First-principles data

* Sr₂NiZn₂As₃ (strontium nickel zinc arsenide) [P6₃/mmc]: r2SCAN with spin-orbit coupling in second variation MCA constant K at the r²SCAN level 0.14 MJ/m³, MCA energy per magnetic site at the r²SCAN level 0.159 meV, orbital moment mL of the most magnetic atom calculated with r²SCAN 0.037 Bohr magnetons